{"compound": "Sr2NbN3", "space_group": "C2/c", "system": "vanadium-for-Nb substitution, in the growth that favours it most", "method": "r2SCAN with HSE06 band edges", "formation energy in the +1 charge state with the Fermi level at the valence band maximum [eV]": -0.03, "formation energy in the 0 charge state with the Fermi level at the valence band maximum [eV]": 0.18, "formation energy in the -1 charge state with the Fermi level at the valence band maximum [eV]": 3.24, "formation energy in the -2 charge state with the Fermi level at the valence band maximum [eV]": 7.16}
{"compound": "Sr8CuIn2", "space_group": "C2/m", "method": "r2SCAN", "(ρλ)_max (worst transport axis) [×10⁻¹⁶ Ω m²]": 109}
{"compound": "gallium(III) nitride (GaN)", "system": "S-for-N substitution, in the growth that favours it most", "method": "r2SCAN with HSE06 band edges", "remark": "further charges may be stable", "formation energy in the +1 charge state with the Fermi level at the valence band maximum [eV]": -0.75}
{"compound": "calcium iridate (CaIrO3)", "space_group": "P6322", "method": "r2SCAN", "Weiss temperature θ_W [K]": 101}
{"compound": "La6CrO12", "space_group": "R-3", "method": "HSE06 + spin-orbit coupling", "remark": "The holes are so heavy that they may hop rather than move in bands, which the calculation assumes", "intrinsic carrier concentration n_i at T = 900 K [cm⁻³]": 1.2e+16}
{"compound": "Na2C6O4Br2·4H2O", "space_group": "P-1", "method": "r2SCAN + spin-orbit coupling", "ratio of electrical conductivity to relaxation time at 900 K without doping [×10¹⁸ per Ω m s]": 0.00058}
{"compound": "LaRu2Si2", "space_group": "I4/mmm", "method": "r2SCAN", "lowest bulk plasmon energy [eV]": 15.28, "spectral width of the hyperbolic regime [eV]": 0.00}
{"compound": "In0.5625Al0.4375As0.125P0.25Sb0.625/In0.3125Al0.6875P0.3125Sb0.6875 on GaSb(001)", "method": "HSE06 + spin-orbit coupling", "remark": "the electron barrier from the first layer into the second and hole barrier from the first layer into the second missed their lab checks", "conduction band offset (In0.3125Al0.6875P0.3125Sb0.6875 relative to In0.5625Al0.4375As0.125P0.25Sb0.625) [eV]": 0.311}
{"compound": "film of gallium arsenide (100) [F-43m] on PZT 50/50 (110) [I4mm] [perovskite (100)]", "method": "r2SCAN+rVV10 with HSE06 band edges", "valence band offset (GaAs relative to Pb2ZrTiO6) [eV]": 1.94, "conduction band offset (GaAs relative to Pb2ZrTiO6) [eV]": 0.14}
{"compound": "PbB5O7F3", "space_group": "Cmc21", "system": "at 300 K", "method": "r2SCAN", "a-axis κ_ph within one 100 nm crystallite [W m⁻¹ K⁻¹]": 1.7, "lattice contribution to the thermal conductivity along b within one grain of size 100 nm [W m⁻¹ K⁻¹]": 0.61}
{"compound": "Ag2NiGaF8", "space_group": "P2/m", "method": "r2SCAN+U shifted to the HSE06 gap", "ideal solar cell efficiency for a 0.5 μm thick absorber with direct absorption only [%]": 9.7}
{"compound": "TlPbI3", "space_group": "Cmcm", "method": "HSE06 + spin-orbit coupling", "intrinsic thermopower at 900 K with a scattering rate proportional to the density of states [μV/K]": -1071}